DFT (r2SCAN) predicts that orthorhombic Y2Ti3O9 (Pnma, No. 62) has a magnetic moment per atom of 0.0 μB/atom.